Formula  System  Functional  Remark  top-interface n-type SBH change from its stoichiometric value [eV]
a shorted capacitor of polar (Pca21) Hf0.5Zr0.5O2 (111) between Ru(0001) electrodes  6 cation planes thick, ordered alloy, hcp Ru strained to fit the film, abrupt single-domain model, polarization counted from cubic fluorite, with W in place of all the outermost cations and 1 O added for each outermost cation at its top interface, polarized away from the top interface  PBEsol on r2SCAN+rVV10 geometries  not checked against measurements; the film became distorted at an interface  -0.05
W/o-Hf0.5Zr0.5O2/W stack in short circuit ((001)-oriented Pca2_1 film, (110)-oriented metal)  8-cation-layer monodomain film, cation-ordered, sharp interfaces, bcc W electrodes strained to the film lattice, 1/2 excess N per terminal cation at the top interface, P referenced to cubic fluorite and directed away from the top electrode  r2SCAN+rVV10  not checked against measurements  0.17